Simulation summary

- orthorhombic LaNiIrAl₅ (Imm2, orthorhombic): r2SCAN mean Bader charge (La) 1.50 e, mean Bader charge (Ni) -3.53 e, mean Bader charge (Ir) -4.65 e, mean Bader charge (Al) 1.34 e
- rhombohedral NdOF (R-3m): r2SCAN mean Bader charge (Nd) 2.27 e, mean Bader charge (O) -1.41 e, mean Bader charge (F) -0.85 e
- Cs2Np2ZrSe6 (C2/m): r²SCAN+rVV10 mean Bader charge (Cs) 0.80 e, mean Bader charge (Np) 1.79 e, mean Bader charge (Zr) 2.05 e, mean Bader charge (Se) -1.21 e
- hexagonal Co₅Ir (P6̄2m, hexagonal): r2SCAN mean Bader charge (Co) 0.16 e, mean Bader charge (Ir) -0.81 e
- monoclinic Ag₃Ga₂Al₂ (C2/m, monoclinic): r2SCAN mean Bader charge (Ag) -0.75 e, mean Bader charge (Ga) 0.01 e, mean Bader charge (Al) 1.11 e
- monoclinic Cu₂Cr₂O₇ (C2/c, monoclinic): r²SCAN+U mean Bader charge (Cu) 1.25 e, mean Bader charge (Cr) 2.14 e, mean Bader charge (O) -0.97 e
- Pb2MgReO6 (Fm-3m): r2SCAN mean Bader charge (Pb) 1.45 e, mean Bader charge (Mg) 1.77 e, mean Bader charge (Re) 2.83 e, mean Bader charge (O) -1.25 e
- monoclinic Rb₃BiPu₂O₉ (C2, monoclinic): r²SCAN+U mean Bader charge (Rb) 0.86 e, mean Bader charge (Bi) 1.95 e, mean Bader charge (Pu) 2.67 e, mean Bader charge (O) -1.10 e
- tetragonal Rh₈Zn (I4/mmm, tetragonal): r2SCAN mean Bader charge (Rh) -0.06 e, mean Bader charge (Zn) 0.49 e
- hexagonal Sc₅Al₄ (P6₃/mcm, hexagonal): r2SCAN mean Bader charge (Sc) 1.29 e, mean Bader charge (Al) -1.61 e
- trigonal CsYPuBr₆ (P3̄1c, trigonal): r²SCAN+U mean Bader charge (Cs) 0.89 e, mean Bader charge (Y) 2.08 e, mean Bader charge (Pu) 1.54 e, mean Bader charge (Br) -0.75 e
- PdAu5Zn4 (P4/mmm): r2SCAN mean Bader charge (Pd) 0.02 e, mean Bader charge (Au) -0.52 e, mean Bader charge (Zn) 0.64 e